Calculated properties

Within transition-state theory on r2SCAN on r2SCAN+rVV10 geometries, one NH3 molecule in glassy As2Se3 (remark: not checked against measurements; a learned potential made the glass; uncertain by an order of magnitude or more; a real film may be far more permeable; in some cells one of the path's saddles is unconfirmed, so the barrier may be too low, or a lower path may be missing) is found to have a log10 permeability in mol/(m s Pa) at 200 °C (dilute-gas limit, median of 5 cells) of -22.8 and a log10 permeability in mol/(m s Pa) at 400 °C (dilute-gas limit, median of 5 cells) of -20.4. Within transition-state theory on r2SCAN+rVV10, one N2 molecule in Si30B8O72 model of borosilicate glass with four B for every 15 Si (at one cell's bottleneck, in a ring of 6 Si, 2 B and 8 O atoms, centred 2.04 Å from the nearest atom of the undisturbed glass, closest contact N to O 2.47 Å) (remark: not checked against measurements; the glass is a bond-switching model; may hold only below about 10^5 Pa; uncertain by an order of magnitude or more; a real film may be far more permeable) is found to have a common logarithm of that cell's permeation coefficient in mol/(m s Pa) for a dilute gas at 25 °C of -33.8. Within transition-state theory on r2SCAN+rVV10, one CH4 molecule in glassy GeSe2 (at one cell's bottleneck, in a ring of 10 Ge and 10 Se atoms, centred 2.56 Å from the nearest atom of the undisturbed glass, closest contact H to Se 2.61 Å) (remark: not checked against measurements; a learned potential made the glass; uncertain by an order of magnitude or more; a real film may be far more permeable) is found to have a common logarithm of that cell's permeation coefficient in mol/(m s Pa) for a dilute gas at 25 °C of -24.9, a common logarithm of that cell's permeation coefficient in mol/(m s Pa) for a dilute gas at 200 °C of -21.2 and a common logarithm of that cell's permeation coefficient in mol/(m s Pa) for a dilute gas at 400 °C of -19.2.